Simulation summary

tetragonal LaCu2Sb2Se2O4 (space group I4/mmm), point defect Co_Cu, 1-in-8 replacement | rVV10 | mean density of states in a window of roughly ±0.4 eV centred on EF: 0.289 states/eV per atom | spin polarisation of the electronic states near the Fermi level: -4.29 % | total magnetic moment per cell: 2.768 μ_B | maximum site-projected spin moment: 1.914 μ_B